MgZn3Se4 in Pm
functional: r2SCAN+D3(BJ)-ATM
conduction-band effective mass: 0.15 mₑ

YHBr2 in P63/mmc
functional: HSE06+D3(BJ)
bulk modulus B0: 34 GPa

orthorhombic KO2Cl in Cmcm, orthorhombic
functional: r2SCANh
computed band gap: 3.6 eV

monoclinic In2GaAlP2As2 in Cm, monoclinic
functional: evGW0@r2SCAN
computed band gap: 1.6 eV

tetragonal Ag3Pt4Zn in I4/mmm, tetragonal, lattice parameters set to Mg3Pt4Zn values
functional: optPBE-vdW
mean density of states in a window of roughly ±0.2 eV centred on EF: 0.467 states/eV per atom

orthorhombic HfTi2WN4 in Pmm2, orthorhombic
functional: DFT (PBEsol)
formation enthalpy: -1.5 eV atom⁻¹

Ta2Ru2CN3 in Pmm2
functional: hybrid DFT (HSE06)
computed band gap: 0.0 eV

triclinic Ba2SrGa3 in P-1, triclinic
functional: SOGGA11
formation enthalpy: -0.5 eV atom⁻¹